First-principles data

the reaction cyclo[C(CHCH3)CHCHCHCHCH]* + O* → cyclo[C(CHCH2)CHCHCHCHCH]* + OH* on Mo(111) was studied in harmonic transition-state theory on optB88-vdW//rev-vdW-DF2 (remark: the same calculation in rev-vdW-DF2 missed its lab check on barriers), where its log10 of the site-normalized forward rate constant in s⁻¹ at unit coverages, 200 °C equals 6.0, its log10 of the site-normalized forward rate constant in s⁻¹ at unit coverages, 300 °C equals 7.3, its log10 of the site-normalized forward rate constant in s⁻¹ at unit coverages, 400 °C equals 8.2 and its log10 of the reverse rate coefficient in s⁻¹ per surface site at 300 °C, for unit coverages of the reacting species equals 9.0.
Within r2SCAN, B at the fcc Ir Σ5 (210)[001] symmetric tilt GB (0.83 nm² per solute atom) (remark: not checked against measurements; the fracture surfaces are metastable) is found to have a surface segregation energy from an interstitial site in bulk Ir, solute at its most stable site on either fracture surface (negative if bound) of -2.08 eV.
Within PBEsol ΔSCF on r2SCAN+rVV10 geometries, a surface Ge atom (bonded to 3 Ge, and to In of the adsorbate; 0.3 Å below the adsorbate-free surface's top heavy atom) beside reacted InMe3 (split into C2H6In (on Ge) and CH3 (on Ge)) on bare Ge(100) in the p(2×2) buckled-dimer reconstruction (θ = 0.78 nm⁻²) (remark: its lab check passed, but had no case like this; a 3p hole stands in for the 3d one; other products may be lower) is found to have a Ge 3d5/2 core-electron binding energy (CEBE) from the adsorbate-free substrate's vacuum level on a scale anchored to one measured line of 33.68 eV and a Ge 3d5/2 binding energy shift relative to the substrate peak of -0.14 eV.
Within ωB97M-V//r2SCAN+rVV10, the reaction NH3(g) + CH3* → NH2* + CH4(g) (exchange with a surface group; the molecule's H atom bonds to the surface group's C atom, and the rest of the molecule stays on the surface) at a surface Ga atom on otherwise clean Al0.5Ga0.5N(10-10) (a neighbouring N bears H, 1.27 nm² cell) (remark: not checked against measurements; a higher saddle may lie on the way; one random arrangement of the alloy; the barrier may be largely the molecule's release from another site; the saddle covers only a later part of the step) is found to have an activation barrier relative to the adsorbed state of 1.59 eV, a ΔE$_{TS}$ with reactants at infinite separation as reference of 0.02 eV and a reverse reaction barrier relative to the adsorbed product state of 0.76 eV.
YRh$_{2}$Si$_{2}$ (yttrium rhodium silicide) [I4/mmm] ((110)-oriented single crystal, current in the (110) plane at 90° to [1$\bar{1}$0], completely diffuse boundary scattering at the surfaces) was studied in r2SCAN + a Boltzmann size-effect model (remark: not checked against measurements; its bulk resistivity comes from a calculation that missed its lab check), where its 295 K resistivity of a square nanowire, 5 nm × 5 nm cross-section equals 29.0 micro-ohm cm, its 295 K resistivity of a square nanowire, 10 nm × 10 nm cross-section equals 20.2 micro-ohm cm and its 295 K resistivity of a square nanowire, 20 nm × 20 nm cross-section equals 15.9 micro-ohm cm.
A Ga atom (bonded to 4 O; 3.46 Å from the defect) at an O vacancy holding one H (charge -1; as H on metal; the missing O was bonded to 2 In and 1 Ga; nearest metals Ga at 1.6 Å, In at 2.1 Å, In at 2.7 Å, Ga at 3.5 Å and Ga at 3.6 Å) in a-InGaZnO$_{4}$ cooled at a rate of 270 × 10¹² K/s was studied in HSE06 on r2SCAN geometries (remark: such values missed their lab check; a learned potential made the glass; it may ionize in a larger cell; metals trap two of the electrons, and in HSE06 such forms are almost never as stable as charge +1), where its ⁷¹Ga NMR quadrupolar coupling parameter C_Q equals 13.2 MHz.
Within RPBE//rev-vdW-DF2, the Al(CH$_{2}$CHCH$_{2}$)I$_{2}$* fragmentation step giving AlI$_{2}$* + CH$_{2}$CHCH$_{2}$* on a RhAl(110) slab with an Al/Rh mixed termination is found to have an E$_{a}$ from the adsorbed reactant of 0.87 eV and a transition-state energy relative to the gas-phase reactant of -0.92 eV.
the hafnium vacancy on the (001)-oriented surface of C49-structured HfSi$_{2}$ with both Hf and Si in the terminating layer (bulk-terminated surface) was studied in r2SCAN + transition-state theory with r2SCAN vibrations (remark: this method missed its lab check on pure metals' adatoms; its lowest form is Si vacancy plus Si on Hf's site; a lower path may exist; this ideal face wouldn't be stable in equilibrium), where its decimal logarithm of the defect diffusivity in cm²/s for surface migration along [100] at 300 °C equals -20.5, its log₁₀ δD (surface mass transport, cm³/s, 100 °C, along [100], stoichiometric) equals -44.7, its log₁₀ δD (surface mass transport, cm³/s, 300 °C, along [100], stoichiometric) equals -31.8 and its log₁₀ δD (surface mass transport, cm³/s, 400 °C, along [100], stoichiometric) equals -28.2.